crystal, case, method, remark, Bader charge of Zr (ground state) [e], "Bader charge of Zr (with the core hole, counting its charge) [e]"
bare monoclinic ZrO2(-111), "surface Zr atom (bonded to 6 O, and to Xe of the adsorbate; 1.2 Å below the adsorbate-free surface's top heavy atom) beside reacted XeF2 (split into Xe (on Zr) and 2 × F (on Zr)), coverage 0.75 per nm²", r2SCAN on r2SCAN+rVV10 geometries, other products may be lower, 2.60, 2.63